Relaxed structures from a DFT study of Mg on Ti's site next to interstitial H in TiO2 (I41/amd)

They can include metastable forms, forms that only their symmetry keeps from distorting, and reference structures, such as a clean host or a free molecule. Many lattices were held, and may come from another functional. Learned potentials proposed many of the starting structures, and made any amorphous part.

A supercell with the defect (1 H, 1 Mg, 108 O and 53 Ti atoms, net moment 1 μB), relaxed in HSE06:
163
Lattice="-3.7775 7.5551 9.5809 -7.5551 3.7775 -9.5809 -13.2214 -1.8888 4.7904" pbc="T T T"
O -15.112 2.812 -6.397
O -11.336 2.815 -6.407
O -7.562 2.856 -6.402
Ti -13.221 2.831 -5.989
Ti -9.446 2.848 -5.995
Ti -5.678 2.854 -5.994
O -13.224 4.717 -5.586
O -9.526 4.72 -5.609
O -13.253 2.832 -4.016
O -17.017 2.863 -3.993
O -9.406 2.85 -4.001
O -5.709 2.85 -3.99
O -9.409 6.591 -4.005
Ti -13.296 4.717 -3.611
Ti -9.605 4.719 -3.595
Ti -17.026 4.75 -3.588
O -7.555 4.719 -3.371
O -15.142 4.736 -3.188
O -11.407 4.724 -3.23
O -9.529 4.722 -1.693
O -5.577 4.722 -1.687
O -16.995 0.943 -1.6
O -13.216 0.923 -1.621
O -9.449 0.923 -1.613
O -5.656 0.908 -1.615
O -1.886 0.936 -1.621
O -20.791 4.693 -1.618
O -17.008 4.736 -1.615
O -13.247 4.725 -1.638
O -13.225 8.505 -1.623
O -9.453 8.509 -1.613
Ti -15.108 0.942 -1.199
Ti -11.335 0.937 -1.199
Ti -7.554 0.948 -1.202
Ti -3.777 0.943 -1.198
Ti -18.896 4.711 -1.204
Ti -15.105 4.726 -1.193
Ti -11.318 4.722 -1.195
Mg -7.553 4.72 -1.191
Ti -11.336 8.499 -1.199
O -18.822 2.831 -0.811
O -15.091 2.832 -0.792
O -11.352 2.824 -0.779
O -3.754 2.824 -0.785
O -18.892 6.589 -0.77
O -15.111 6.616 -0.782
O -11.359 6.618 -0.775
O -11.335 10.39 -0.778
O -7.52 2.736 -0.717
O -7.521 6.701 -0.712
O -15.068 0.943 0.777
O -11.319 0.931 0.778
O -7.557 0.866 0.832
O -3.798 0.943 0.784
O -18.933 4.695 0.793
O -15.074 4.725 0.769
O -11.246 4.723 0.773
O -15.108 8.493 0.781
O -11.332 8.507 0.782
O -7.81 4.721 0.91
H -8.772 4.719 1.048
Ti -7.517 2.67 1.184
Ti -18.724 2.822 1.202
Ti -15.025 2.831 1.182
Ti -11.299 2.815 1.194
Ti -3.775 2.831 1.192
Ti -22.665 6.604 1.201
Ti -18.884 6.578 1.206
Ti -15.101 6.608 1.198
Ti -11.327 6.626 1.201
Ti -7.521 6.769 1.188
Ti -15.115 10.38 1.198
Ti -11.336 10.395 1.194
O -16.919 2.832 1.56
O -13.18 2.845 1.604
O -9.435 2.794 1.617
O -5.681 2.869 1.591
O -20.78 6.601 1.628
O -16.994 6.573 1.61
O -13.21 6.603 1.616
O -9.443 6.653 1.626
O -13.223 10.388 1.614
O -11.338 -0.941 3.174
O -15.072 2.836 3.153
O -11.32 2.844 3.174
O -7.55 2.788 3.195
O -3.793 2.845 3.158
O -18.877 6.634 3.175
O -15.102 6.623 3.169
O -11.331 6.619 3.18
O -7.549 6.668 3.203
Ti -9.449 -0.952 3.589
Ti -13.222 -0.943 3.589
Ti -17.008 2.834 3.593
Ti -13.219 2.842 3.603
Ti -9.439 2.826 3.597
Ti -5.687 2.842 3.598
Ti -1.898 2.817 3.584
Ti -20.777 6.6 3.59
Ti -16.994 6.612 3.59
Ti -13.214 6.621 3.595
Ti -9.433 6.629 3.596
Ti -5.682 6.608 3.601
O -13.214 0.946 4.01
O -9.454 0.949 4.016
O -16.97 4.729 4.008
O -13.211 4.732 4.016
O -9.419 4.734 4.001
O -5.68 4.727 4.007
O -20.782 8.526 4.038
O -16.982 8.494 4.014
O -13.219 8.507 4.021
O -9.45 8.517 4.026
O -13.232 -0.94 5.568
O -17 2.833 5.555
O -13.228 2.837 5.569
O -9.46 2.848 5.57
O -5.697 2.838 5.557
O -17.018 6.609 5.576
O -13.226 6.616 5.577
O -9.449 6.619 5.577
O -5.663 6.609 5.571
O -20.779 6.68 5.626
Ti -13.232 0.943 5.982
Ti -16.989 4.722 5.982
Ti -13.22 4.726 5.989
Ti -9.44 4.736 5.981
Ti -5.67 4.721 5.99
Ti -17 8.5 5.986
Ti -13.221 8.499 5.992
Ti -9.441 8.502 5.994
Ti -20.774 8.575 6.009
O -15.117 0.951 6.398
O -11.35 0.961 6.407
O -18.9 4.689 6.393
O -15.114 4.724 6.401
O -11.336 4.729 6.406
O -7.56 4.731 6.403
O -3.779 4.697 6.401
O -22.674 8.524 6.417
O -18.887 8.529 6.41
O -15.109 8.522 6.399
O -11.333 8.5 6.418
O -7.553 8.525 6.398
O -17.004 4.715 7.954
O -13.229 4.698 7.963
O -9.445 4.712 7.961
Ti -15.123 4.71 8.383
Ti -11.338 4.715 8.374
Ti -7.561 4.721 8.382
O -15.124 2.82 8.808
O -18.875 6.611 8.801
O -15.114 6.596 8.802
O -11.337 6.569 8.821
O -7.546 6.606 8.806
O -15.117 4.708 10.361
O -11.332 4.68 10.371
Ti -11.333 6.525 10.793
Ti -18.881 6.614 10.775
Ti -15.11 6.598 10.776
O -16.995 6.602 11.194
O -13.227 6.571 11.204
O -9.444 6.576 11.197
